tetragonal BeCdO2 (space group I-42d) (under an applied pressure of 12 GPa) was studied in LDA, where its calculated lowest direct band-gap energy E_dir equals 1.703 eV.

Within HSE06, trigonal ordered AlP0.5As0.5 (space group P3m1) (fixed Ga2PAs cell) is found to have a calculated lowest direct band-gap energy E_dir of 2.686 eV.

tetragonal Ag2BaO2 (space group I41/amd) was studied in vdW-DF-cx, where its calculated lowest direct band-gap energy E_dir equals 1.852 eV.

Experimentally, Hf3N4 (cubic Th3P4 type, I-43d) has a band gap of 1.8 eV (nearly direct; spectroscopy combined with theory, soft X-ray spectroscopy). Within HSE06, monoclinic trihafnium tetranitride (space group C2/m) is found to have a calculated lowest direct band-gap energy E_dir of 1.940 eV.

Within HISS, triclinic O12Pb3Sr4Zr (space group P-1) (-1.6% biaxial strain parallel to (010)) is found to have a calculated lowest direct band-gap energy E_dir of 2.920 eV.

orthorhombic BrCaCsI3Rb (space group Imm2) (fixed CsRbCaClI3 cell) was studied in r2SCAN, where its calculated lowest direct band-gap energy E_dir equals 4.596 eV.

trigonal Fr6SSeTe2 (space group P3) was studied in HSE06, where its calculated lowest direct band-gap energy E_dir equals 2.387 eV.

tetragonal ordered Mg0.8Zn0.2Se (space group I-4m2) was studied in r2SCAN, where its calculated lowest direct band-gap energy E_dir equals 2.872 eV.

Within HSE06, rhombohedral BaClO6RbSr (space group R3m) is found to have a calculated lowest direct band-gap energy E_dir of 2.778 eV.

Within GW (G0W0 from HSE06), tetragonal Ba2Cl2MgS2 (space group I4/mmm) is found to have a calculated lowest direct band-gap energy E_dir of 4.774 eV.

In3P2Sb (space group I-4m2) (at 3 GPa) was studied in r2SCAN+rVV10, where its calculated lowest direct band-gap energy E_dir equals 0.525 eV.

tetragonal CuInMg2S4 (space group I-42m) was studied in HSE06, where its calculated lowest direct band-gap energy E_dir equals 2.427 eV.